Calculated properties

aqueous cleavage of the Si-H bond of Si(SiH3)(NH2)(OH)-H (a cluster model of silicon with nitrogen) by F⁻, 3 extra explicit H2O, [etchant] = 1 M, associative pathway
functional: r2SCAN-D4/SMD//B3LYP-D4
remark: this method missed its lab check; the change with temperature is unreliable
log10 of the reaction rate per bond in 1/s from the Eyring equation at 80 °C with 1 M etchant: 1.3

cubic gallium(III) arsenide (F-43m, #216), interstitial Cu at the Ga core of the 90° Shockley partial, Burgers vector 1/6⟨112⟩, line along ⟨110⟩, glide plane (111), core structure: glide set, with the double-period reconstruction, one defect per 16.0 Å of line
functional: r2SCAN
dNN(Cu), bulk, q = +1: 2.49 Å
Löwdin partial charge of Cu in the bulk for the +1 charge state: 0.84 e

clean (0001) facet of Ru, pentakis(dimethylamido)tantalum adsorbed on a full inhibitor layer of butanethiol (bound by BuSH → C4H9S* + ½ H2; 5.7 per nm²), 1.57 nm² supercell
functional: transition-state theory on optB88-vdW//r2SCAN+rVV10
remark: not checked against measurements; with estimated vibrations
150 °C rate constant for desorption as the intact molecule, as log10(k/s⁻¹): 10.4
250 °C rate constant for desorption as the intact molecule, as log10(k/s⁻¹): 12.2

(Mg, Nb)-codoped w-GaN with Mg on 8.33% and Nb on 4.17% of cation sites, cell and ions relaxed to zero stress, single Ga42Mg4Nb2N48 SQS cell
functional: PBEsol
remark: not checked against measurements
a-axis lattice constant: 3.209 Å
c-axis lattice constant: 5.202 Å

4H-SiC (P63mc), interstitial F, 4H polytype, charge +1, atom: F with 1 C at 1.50 Å and 1 Si at 1.68 Å, part of the defect
functional: HSE06 ΔSCF on r2SCAN geometries
remark: such values missed their lab check, which had only other elements
F 1s BE shift referenced to the fluorine-on-carbon defect with charge +1: 0.52 eV

gaseous CH3CH(CH3)NH2, 10 Pa in 100 Pa of N2
functional: unimolecular rate theory on PBE0-D3(BJ)
remark: the same calculation in ωB97M-V missed its lab check on main-group rates
upper-limit log10 k_tot (k_tot in s⁻¹), single-step unimolecular dissociation, all channels, 100 °C: -25.6
upper-limit log10 k_tot (k_tot in s⁻¹), single-step unimolecular dissociation, all channels, 200 °C: -16.8
upper-limit log10 k_tot (k_tot in s⁻¹), single-step unimolecular dissociation, all channels, 300 °C: -10.6
upper-limit log10 k_tot (k_tot in s⁻¹), single-step unimolecular dissociation, all channels, 400 °C: -6.1
minimum possible temperature for the overall single-step unimolecular decomposition rate to reach 0.01 s⁻¹: 535 °C

Mg-substituted polar orthorhombic Hf0.5Zr0.5O2 with Mg on 3.12% of cation sites and 1.56% of the O sites vacant to compensate it, (111) film, -3% biaxial strain, one Zr16Hf15MgO63 SQS
functional: r2SCAN+rVV10
average Z*_Born(Mg): 2.25 e
average Z*_Born(Hf): 5.21 e
average Z*_Born(Zr): 5.31 e
average Z*_Born(O): -2.62 e

an isolated pair of neutral H and Bi atoms, lowest electronic state found, positive if the Bi end is positive
functional: scalar-relativistic r2SCAN
μ at 0.07 Å separation: -0.13 D
μ at 0.1 Å separation: -0.12 D
μ at 0.125 Å separation: -0.11 D
μ at 0.15 Å separation: -0.12 D
μ at 0.2 Å separation: -0.16 D
μ at 0.25 Å separation: -0.23 D

the reaction CHCHO* → C2H2* + O* on Ni(111)
functional: harmonic transition-state theory on optB88-vdW//rev-vdW-DF2
remark: the same calculation in rev-vdW-DF2 missed its lab check on barriers
log10 kf(200 °C) in s⁻¹: 2.1
log10 kf(300 °C) in s⁻¹: 3.9
log10 kf(400 °C) in s⁻¹: 5.2
log10(k_rev/s⁻¹) at 300 °C, per site at unit coverages: -1.6

gas-phase reaction CoCp(CO)2 + SiCl(OSiH3)3 → CoCl(CO)2 + Si(OSiH3)3(cyclo[CHCHCHCHCH]), second reactant: a molecular model of a chloride; surface modeled: silica
functional: PBE0-D3(BJ)//ωB97X-D3(BJ)
remark: not checked against measurements
ΔrH(298 K): 101.2 kJ/mol

Si3Ge (P-4m2) doped with 2.5×10²⁰ cm⁻³ phosphorus (0.694% of the Si sites), ordered alloy, periodic array of neutral dopants, site beside 4 Si, at the undoped r2SCAN lattice, site symmetry -42m, no spin-orbit coupling
functional: LAK on r2SCAN geometries
remark: not checked against measurements; another form is close in energy, and other methods may prefer it
Fermi-surface band velocity as a fraction of the undoped band's, corrected for folding by the dopant superlattice: 1
spectral weight retained by the unfolded band at EF: 99 %
projection of the band onto P atoms at the Fermi surface: 0.7 %
Fermi-surface band character from the original atom on the dopant site, before substitution: 0.3 %

beta-silicon nitride (P63/m, #176), C substitutional on N neighboring a C substitutional on Si, charge 0, spin 1/2, on the N site with 3 Si at a mean 1.73 Å, about Cs symmetry, nucleus: N with 3 Si at 1.73 to 1.74 Å, 2.93 Å from the atom with the most spin, mean of 2 alike
functional: HSE06
Np↑ − Np↓ in the atom's PAW sphere: 0.007 electrons

α-aluminium oxide (R-3c, #167), Ru interstitial, total magnetization (μB): 1 for q = -1, 0 for q = -2
functional: HSE06
remark: one charge is never the lowest (negative U); such energies were too low in their lab check
vertical electron photoionization energy of the defect in charge state -2: 3.34 eV
photon energy of vertical emission on hole capture at charge -2, if radiative: 4.77 eV

a free-standing (110) film of 8 cation layers cut from polar orthorhombic (Pca21) Hf0.5Zr0.5O2, polar axis c, Hf and Zr in alternate planes, at -3% biaxial strain, bare
functional: r2SCAN+rVV10
remark: not checked against measurements; it may have no barrier to the lower form; only metastable; the k-mesh can miss a band edge
electron affinity from the bulk CBM, averaged over both surfaces: 1.48 eV

wurtzite beryllia, Mg interstitial
functional: DD-RSH-CAM
remark: the guest may have taken a host atom's site; this charge state isn't settled
d_min(Mg–O), q = -1: 1.89 Å
d_min(Mg–O), q = -2: 1.89 Å

gas-phase dissociative ionization e⁻ + HfCl(OMe) → HfCl + OCH3⁺ (rearranged) + 2 e⁻
functional: r2SCAN-D4//ωB97X-D3(BJ)
remark: not checked against measurements; the spin-orbit correction may lower a closed shell slightly too much
0 K thermochemical limit for the reaction: 12.72 eV

alpha-quartz silicon dioxide (P3221, #154), C substitutional on Si neighboring a N substitutional on O, charge -1, C1 symmetry, local vibrational mode: the 2nd highest of 4, in a phonon gap
functional: HSE06 at r2SCAN's lattice
remark: its lab check passed, but had no case like this; the structure may be metastable in r2SCAN
wave number within the harmonic approximation: 1020 cm-1

otherwise H-covered Ge(001)-2×1, reaction GeH4(g) → GeH3* + H* (dissociative adsorption; GeH3 goes to the Ge atom and H to the Sn atom) at the two atoms of one dimer (bare Ge and bare Sn), 2.56 nm² cell
functional: HSE06-D3(BJ)//r2SCAN+rVV10 with a ωB97M-V cluster correction
remark: not checked against measurements; other bonds change too; the product isn't quite the equation's
overall reaction energy, from the separated reactants to the product: -0.13 eV

metal-insulator-metal stack of monoclinic (010) HfO2 with (001) TiN electrodes and an additional oxygen dose of 7.5 × 10¹⁴ atoms/cm², Hf atom (bonded to 7 O at 2.01 to 2.81 Å; 3.1 Å into the monoclinic HfO2(010) from the electrode's outer plane) in a stack
functional: r2SCAN
remark: one small model of the interface
q_Bader(Hf) in the ground state: 2.71 e
change in the atom's electron count on creating its core hole, for bands within about 1 eV of the Fermi level: 0.11

an isolated pair of neutral N and Cr atoms, lowest electronic state found, classical scattering by the repulsive part of the potential, by centre-of-mass energy
functional: scalar-relativistic CCSD(T)
remark: not checked against measurements
cross section for momentum transfer at an energy of 100 eV: 1.88 Å²
cross section for momentum transfer at an energy of 300 eV: 1.13 Å²
cross section for momentum transfer at an energy of 1000 eV: 0.535 Å²
cross section for momentum transfer at an energy of 3000 eV: 0.219 Å²

amorphous MoO3 with an OH density of 4.1 nm⁻², as a model of native Mo oxide, reaction aniline → C6H7N(H)* (in which the surface's O-H bond parts, with what it took from the surface in brackets), 1.46 nm² supercell
functional: HSE06-D3(BJ)//r2SCAN+rVV10
remark: not checked against measurements; one patch of a glass that a learned potential made
ΔEr for forming the adsorbed products from the non-interacting reactants: -1.12 eV

gas-phase reaction Pt(MeCp)(CH3)3 → Pt(MeCp)(CH2)(CH3) + CH4
functional: r2SCAN-D4//PBE0-D3(BJ)
remark: not checked against measurements
ΔrH(298 K): 82.7 kJ/mol

Si (Fd-3m), ordered alloy with O on 1 of 16 Si sites, neutral Si15O cell of symmetry Imm2, in shear on (111) along [11-2], other stresses relaxed
functional: r2SCAN
remark: the cell distorts with no load, and only one orientation of that was followed
shear stress (true) at 1.4% applied shear strain: 0.64 GPa
shear stress (true) at 3.5% applied shear strain: 1.55 GPa
shear stress (true) at 7% applied shear strain: 2.96 GPa
shear stress (true) at 10.5% applied shear strain: 4.23 GPa
shear stress (true) at 14% applied shear strain: 5.32 GPa
shear stress (true) at 17.5% applied shear strain: 6.21 GPa

the gas-phase reaction ZnMe(SMe) → ZnMe + SMe
functional: ωB97M-V//PBE0-D3(BJ)
remark: not checked against measurements
BDE_298: 327.6 kJ/mol
Gibbs free energy of reaction at 298 K and 1 bar: 286 kJ/mol
Gibbs free energy of reaction at 500 K and 1 bar: 255 kJ/mol
Gibbs free energy of reaction at 700 K and 1 bar: 225 kJ/mol